| formula | space group | case | functional | remark | result |
|---|---|---|---|---|---|
| polar orthorhombic HfO2 | Pca2_1 | Al-F pair (Al_Hf–F_O), charge +1, spin 1/2, on the O site with 3 Hf at a mean 2.10 Å, about C1 symmetry, nucleus: O with 1 Al at 1.98 Å, 2 Hf at 2.08 to 2.25 Å and 1 O at 2.26 Å, 2.26 Å from the atom with the most spin | HSE06 | a lower, rearranged state exists; the electron may be partly the host's own | isotropic part of the ¹⁷O hyperfine tensor -55.9 MHz; A_dip(¹⁷O) (A∥ = A_iso + 2A_dip) -46.8 MHz; CQ(¹⁷O) -3.61 MHz; asymmetry of the EFG tensor 0.19; net unpaired spin inside the atomic Voronoi polyhedron 0.283 electrons; s-orbital spin population in the atom's PAW sphere 0.009 electrons |
| corundum (Al2O3) | - | substitutional Be on the Al site, charge 0, spin 1/2, about C1 symmetry, nucleus: O with 3 Al at 1.87 to 2.00 Å, with the most spin | HSE06 | - | isotropic part of the ¹⁷O hyperfine tensor -51.8 MHz; A_dip(¹⁷O) (A∥ = A_iso + 2A_dip) -120 MHz; CQ(¹⁷O) -12.8 MHz; asymmetry of the EFG tensor 0.22; net unpaired spin inside the atomic Voronoi polyhedron 0.772 electrons; s-orbital spin population in the atom's PAW sphere 0.012 electrons |
| HfZrO4 | Pc | Y on Zr's site next to a vacancy of O, polar orthorhombic phase, Hf and Zr in alternate (001) planes, charge 0, spin 1/2, on the O site with 1 Hf and 2 Zr at a mean 2.11 Å, about C1 symmetry, nucleus: O with 2 Hf at 2.04 to 2.13 Å and 1 Zr at 2.17 Å, 2.13 Å from the atom with the most spin | DD-PBE0 on HSE06 geometries | - | isotropic part of the ¹⁷O hyperfine tensor -7.87 MHz; A_dip(¹⁷O) (A∥ = A_iso + 2A_dip) -1.85 MHz; CQ(¹⁷O) 2.25 MHz; net unpaired spin inside the atomic Voronoi polyhedron 0.035 electrons |
| β-Ga2O3 | - | Zn-Li pair (Zn_Ga–Li_i), charge +1, spin 1/2, on the Ga site with 4 O at a mean 1.84 Å, about C1 symmetry, nucleus: O with 2 Ga at 1.90 to 2.01 Å and 1 Zn at 1.92 Å, with the most spin | r2SCAN on HSE06 geometries | in a test radical the isotropic part was over 25% off the all-electron value | isotropic part of the ¹⁷O hyperfine tensor -100 MHz; A_dip(¹⁷O) (A∥ = A_iso + 2A_dip) -88.7 MHz |
| monoclinic ZrO2 | - | substitutional Rh on the Zr site, charge +2, spin 3/2, about C1 symmetry, nucleus: O with 3 Zr at 2.06 to 2.14 Å, 5.25 Å from the atom with the most spin | DD-PBE0 on HSE06 geometries | a lower, rearranged state exists | isotropic part of the ¹⁷O hyperfine tensor -2.51 MHz; A_dip(¹⁷O) (A∥ = A_iso + 2A_dip) -3.49 MHz; net unpaired spin inside the atomic Voronoi polyhedron 0.062 electrons |
| α-quartz GeO2 | P3_121 | F-vacancy pair (F_O–V_Ge), charge 0, spin 1/2, about C1 symmetry, nucleus: O with 1 Ge at 1.77 Å, with the most spin | r2SCAN on HSE06 geometries | in a test radical the isotropic part was over 25% off the all-electron value | isotropic part of the ¹⁷O hyperfine tensor -92.3 MHz; A_dip(¹⁷O) (A∥ = A_iso + 2A_dip) -136 MHz |